DFT results

Compound & Space group & System & Theory & Remark & Result \\
\hline
Ba2TiSnO6 & Pmm2 & -0.75% biaxial strain in the (001) plane & PBE & - & distance from Ti to its farthest first-shell neighbor 2.042 angstrom; ε_zz (z normal to the (001) plane) 0.686 % \\
hexagonal Ta₃PbS₆ & P6₃/mcm & - & PBEsol & - & N(E) within ~0.4 eV of E_F 0.262 states/eV per atom \\
trigonal Li₂Ag₄O₃ & P-3m1 & - & rSCAN & - & N(E) within ~0.2 eV of E_F 0.442 states/eV per atom \\
NbSSe & R3m & - & GFN1-xTB (tight binding) & - & N(E) within ~0.2 eV of E_F 1.437 states/eV per atom; average Fermi velocity 1.214 10⁵ m/s \\
CsCl-type TiRu & - & - & LDA+SOC & - & N(E) within ~0.2 eV of E_F 0.269 states/eV per atom; average Fermi velocity 7.030 10⁵ m/s \\
MgZn3O4 & P3m1 & +2% uniaxial strain along [0001] & PBEsol & doubtful: the differences between the cells may be largely numerical noise or rounding & hole effective mass (harmonic mean over directions) 0.614 m₀ \\
Pd3Nb2S8 & Pbam & on the lattice of Pd3Nb2Se8 & BLYP & doubtful: a control may not isolate what it is meant to, or may not be quite as described & hole effective mass (harmonic mean over directions) 1.028 m₀ \\
BaBeS4 & P21/c & - & PET-MAD-S 1.6 (machine-learned potential) & without LO-TO splitting & maximum zone-center phonon frequency (no LO-TO splitting) 455 1/cm \\